DFT results

compound, symmetry, theory, energy separation of the spin-split valence bands [meV], valence-band spin-splitting coefficient α [eV Å], spin splitting of the conduction band [meV], conduction-band spin-splitting coefficient α [eV Å]
InIBr4, "C2/c, no. 15", r2SCAN + SOC, 0.00, 0.00, 0.00, 0.00